crystal & symmetry & system & theory & remark & result \\
\hline
Ni$_{2}$InSb (nickel indium antimonide) & Pmn2$_{1}$, #31 & (100) face, 7.6 Å film & DFT-PBE & - & D(E) averaged from about 0.2 eV below to about 0.2 eV above E$_{F}$ 0.489 states/eV per atom \\
Co$_{2}$PtSi$_{6}$ (cobalt platinum silicide) & P$\bar{3}$m1, #164 & - & DFT-r2SCAN & doubtful & D(E) averaged from about 0.2 eV below to about 0.2 eV above E$_{F}$ 0.241 states/eV per atom \\
MnNbC$_{2}$ (manganese niobium carbide) & P6$_{3}$/mmc, #194 & (10$\bar{1}$0) face, 4.9 Å film & DFT-PBEsol & doubtful & D(E) averaged from about 0.2 eV below to about 0.2 eV above E$_{F}$ 0.683 states/eV per atom \\
VO$_{2}$ (vanadium dioxide) & - & slab cut parallel to the (100) plane, about 9 Å thick & DFT-PBE & - & D(E) averaged from about 0.2 eV below to about 0.2 eV above E$_{F}$ 0.401 states/eV per atom; DOS spin polarization near E$_{F}$ 98.47 %; max. atomic spin moment m$_{s}$ 1.345 Bohr magnetons \\